GaHgSe₂ in R3̄m
functional: DFT (PBEsol)
DOS within ~0.2 eV of EF: 0.188 states/eV per atom
Fermi velocity averaged over the Fermi surface: 11.63 10⁵ m/s

HfRu₂Sb₂Zr in P4̄m2, ε = +2.4% along [110], all other strain components zero
functional: LAK
DOS within ~0.2 eV of EF: 1.302 states/eV per atom
strain energy: 7.725 meV per atom
uniaxial stress (tension positive): 4.711 GPa

AgCu₂ in P3̄m1
functional: r2SCAN+SOC
remark: doubtful
DOS within ~0.2 eV of EF: 0.327 states/eV per atom

CGe₆Si in P3m1, -1.5% biaxial strain parallel to (0001)
functional: DFT (PBEsol)
DOS within ~0.2 eV of EF: 0.091 states/eV per atom
strain energy: 5.272 meV per atom
mean in-plane stress σ∥ (positive = tensile): -2.942 GPa

HfWGa in Imma
functional: BLYP
DOS within ~0.2 eV of EF: 0.659 states/eV per atom

Hf₂NRu in Immm
functional: hybrid DFT (HSE06)
DOS within ~0.2 eV of EF: 0.457 states/eV per atom
Fermi velocity averaged over the Fermi surface: 4.265 10⁵ m/s

Ga2Al3N3P2 in R3m
functional: MS-B86bl
DOS within ~0.2 eV of EF: 0.062 states/eV per atom

AgTaTiW in P4mm, in the unit cell of TiTaWRu
functional: TPSS
DOS within ~0.2 eV of EF: 0.958 states/eV per atom
Fermi velocity averaged over the Fermi surface: 3.433 10⁵ m/s

Ti4Fe in I4/m, at 6 GPa
functional: AM05
DOS within ~0.2 eV of EF: 1.243 states/eV per atom

MoNb₂Zn in P4/mmm, uniaxial [110] strain of -2.25%
functional: DFT (r2SCAN)
DOS within ~0.2 eV of EF: 0.433 states/eV per atom
strain energy: 5.553 meV per atom
uniaxial stress (tension positive): -4.880 GPa

H₆PdPt in R3̄
functional: DFT (LDA)
DOS within ~0.2 eV of EF: 0.128 states/eV per atom

L10 AuCu, uniaxial [100] strain of -2%
functional: DFT (PBEsol)
DOS within ~0.2 eV of EF: 0.261 states/eV per atom
Fermi velocity averaged over the Fermi surface: 10.08 10⁵ m/s
uniaxial stress (tension positive): -3.789 GPa

B₆ScV₂ in P6/mmm
functional: DFT (r2SCAN)
DOS within ~0.2 eV of EF: 0.296 states/eV per atom

AgNbZr in I4mm
functional: r2SCAN+SOC
DOS within ~0.2 eV of EF: 0.779 states/eV per atom
Fermi velocity averaged over the Fermi surface: 3.678 10⁵ m/s

Br₃OW in C2/m, uniaxial [100] strain of +2%
functional: OFR2
DOS within ~0.2 eV of EF: 0.942 states/eV per atom

TaPd in P4/nmm, -3% biaxial strain in the (001) plane
functional: DFT (LDA)
DOS within ~0.2 eV of EF: 0.567 states/eV per atom